First-principles data

crystal & space group & functional & elastic stiffness coefficient c44 [GPa] & Poisson's ratio (Voigt–Reuss–Hill average) \\
\hline
Sn3PtS6Se2 & P3m1 & PET-OMat-S+D3(BJ) (machine-learned potential) & 11.11 & 0.260 \\